{"compound": "Zr2TiC3", "space_group": "Immm, no. 71", "method": "HSE06", "electronic DOS in a window of about ±0.2 eV centered on the Fermi energy [states/eV per atom]": 0.104}
{"compound": "Nb3Au", "space_group": "Pm-3n", "system": "+1.5% biaxial strain in the (111) plane", "method": "r2SCAN+SOC", "electronic DOS in a window of about ±0.2 eV centered on the Fermi energy [states/eV per atom]": 1.383, "energy relative to the unstrained structure [meV per atom]": 4.876, "average in-plane stress (σxx + σyy)/2 (tensile > 0) [GPa]": 3.041}
{"compound": "Rh2Sn3Pb", "space_group": "Fmm2, no. 42", "system": "at 6 GPa", "method": "WC", "electronic DOS in a window of about ±0.2 eV centered on the Fermi energy [states/eV per atom]": 0.399}
{"compound": "NbV2C", "space_group": "Cmcm", "method": "r2SCAN+SOC", "electronic DOS in a window of about ±0.2 eV centered on the Fermi energy [states/eV per atom]": 0.451}
{"compound": "Hf2S", "space_group": "P-3m1, no. 164", "method": "r2SCAN", "electronic DOS in a window of about ±0.2 eV centered on the Fermi energy [states/eV per atom]": 0.246, "average electron speed at the Fermi level [10⁵ m/s]": 5.444, "direction-averaged ωp [eV]": 3.505, "unscreened plasma energy in the basal plane [eV]": 3.032, "c-axis unscreened plasma energy [eV]": 4.297, "⟨ρλ⟩ (orientational average) [10⁻¹⁶ Ω m²]": 26.20}
{"compound": "LaYRu2Ge2Si4", "space_group": "Amm2, no. 38", "method": "HSE06", "electronic DOS in a window of about ±0.2 eV centered on the Fermi energy [states/eV per atom]": 0.299}
{"compound": "Li3Ga", "space_group": "Fm-3m, no. 225", "system": "on the lattice of Li3Au", "method": "PBEsol", "electronic DOS in a window of about ±0.2 eV centered on the Fermi energy [states/eV per atom]": 0.380, "average electron speed at the Fermi level [10⁵ m/s]": 8.323, "direction-averaged ωp [eV]": 6.920, "⟨ρλ⟩ (orientational average) [10⁻¹⁶ Ω m²]": 8.911}
{"compound": "Heusler Co2MnGa", "space_group": "Fm-3m", "system": "-1% biaxial strain in the (111) plane", "experiment": "unstrained Co2MnGa (L21, Fm-3m): ordered moment 3 μB (for Mn)", "method": "TPSS", "electronic DOS in a window of about ±0.2 eV centered on the Fermi energy [states/eV per atom]": 0.548, "average electron speed at the Fermi level [10⁵ m/s]": 1.990, "spin polarization near the Fermi level [%]": 71.35, "maximum local spin moment [Bohr magnetons]": 2.647}
{"compound": "Ti2RuZn", "space_group": "P4/mmm", "system": "+2% uniaxial strain along [001]", "method": "PBEsol", "electronic DOS in a window of about ±0.2 eV centered on the Fermi energy [states/eV per atom]": 0.453, "average electron speed at the Fermi level [10⁵ m/s]": 3.183, "energy relative to the unstrained structure [meV per atom]": 2.142, "tension-positive uniaxial stress [GPa]": 2.256}
{"compound": "ordered Sn0.4Si0.4Ge0.2", "space_group": "R3m, no. 160", "system": "-0.8% uniaxial strain along [0001]", "method": "optB88-vdW", "electronic DOS in a window of about ±0.2 eV centered on the Fermi energy [states/eV per atom]": 0.034, "energy relative to the unstrained structure [meV per atom]": 0.606, "tension-positive uniaxial stress [GPa]": -0.893}
{"compound": "Pt3TeSe5", "space_group": "R3, no. 146", "method": "r2SCAN+D3(BJ)", "electronic DOS in a window of about ±0.2 eV centered on the Fermi energy [states/eV per atom]": 0.204}
{"compound": "HfNbN2", "space_group": "Pmmn, no. 59", "method": "PBEsol", "electronic DOS in a window of about ±0.2 eV centered on the Fermi energy [states/eV per atom]": 0.375}